{"formula": "CsYP2Se7", "sg": "C2, no. 5", "xc": "HSE", "calculated direct band gap [eV]": 2.14, "calculated electronic band gap Eg with SOC included [eV]": 2.13}
{"formula": "BaMnSn2F8", "sg": "P-1, no. 2", "xc": "r2SCAN+U+rVV10", "calculated direct band gap [eV]": 3.58, "calculated electronic band gap Eg with SOC included [eV]": 3.49}
{"formula": "C9H10N4O4", "sg": "P-1", "xc": "r2SCAN+rVV10", "calculated direct band gap [eV]": 1.92}
{"formula": "Rb4Pd3Br10", "sg": "I4/mmm, no. 139", "xc": "HSE", "calculated direct band gap [eV]": 1.21}
{"formula": "Gd2S3-type scandia", "xc": "HSE", "calculated direct band gap [eV]": 3.97, "calculated electronic band gap Eg with SOC included [eV]": 3.96, "measured": "Sc2O3 (cubic, Ia-3): band gap 6.0 eV"}
{"formula": "Cs4CeF7", "sg": "C2/m, no. 12", "xc": "HSE", "calculated direct band gap [eV]": 3.64}
{"formula": "NH4Sn(SO4)F", "sg": "P21/c", "xc": "HSE", "calculated direct band gap [eV]": 5.38, "calculated electronic band gap Eg with SOC included [eV]": 5.27, "calculated smallest same-k valence-to-conduction gap with SOC [eV]": 5.36}
{"formula": "C6H17GeN3S3", "sg": "P-1, no. 2", "xc": "HSE", "calculated direct band gap [eV]": 4.14, "calculated electronic band gap Eg with SOC included [eV]": 4.07}
{"formula": "C14H15NO4", "sg": "P-1, no. 2", "xc": "HSE", "calculated direct band gap [eV]": 3.19, "calculated electronic band gap Eg with SOC included [eV]": 3.06}
{"formula": "YPdF6", "sg": "P-1, no. 2", "xc": "r²SCAN", "calculated direct band gap [eV]": 1.02}
{"formula": "LiCaTiF6", "sg": "Cc", "xc": "HSE", "calculated direct band gap [eV]": 3.39}
{"formula": "Rb3KOs2O8", "sg": "P-3m1", "xc": "HSE", "calculated direct band gap [eV]": 2.55}
{"formula": "Rb2CmO3", "sg": "C2/m, no. 12", "xc": "HSE", "calculated direct band gap [eV]": 0.53}
{"formula": "Na14Zn2S9", "sg": "P-3, no. 147", "xc": "HSE", "calculated direct band gap [eV]": 3.41, "calculated electronic band gap Eg with SOC included [eV]": 3.39}
{"formula": "AcAl3(BO3)4", "sg": "R32, no. 155", "xc": "r²SCAN", "calculated direct band gap [eV]": 6.35, "calculated electronic band gap Eg with SOC included [eV]": 6.10}
{"formula": "GdYS2F2", "sg": "P4mm, no. 99", "xc": "HSE", "calculated direct band gap [eV]": 2.25}